Calculated properties

## MnTeS (R-3m)
r2SCAN+rVV10 results
calculated band gap with spin-orbit coupling: 0.00 eV

## OF2 (Pnma, #62)
r2SCAN+rVV10 results
electron density of states mass: 3.9 m_e
effective density of conduction states at 300 K: 1.9e+20 per cm³
distance to the next conduction band: 0.00 eV
hole mass: 5.8 m_e
hole density of states mass: 6.9 m_e
effective density of valence states at 300 K: 4.5e+20 per cm³